1. C4 Hf1 Ta3 (Pm-3m): PET-OMAD-S (machine-learned potential) E_f -0.79 eV per atom
2. Ge2SbInTe5 (P3m1), P3m1 order with 10% unlike pairs: PET-OMat-S (machine-learned potential) (remark: doubtful: it includes the strain energy of another functional's geometry) E_f -0.14 eV per atom
3. VNbO4 (I-4m2), spins ferromagnetic: DFT (PBEsol) E_f -2.56 eV per atom
4. L12 TiRh3: DFT (PBEsol) E_f -0.64 eV per atom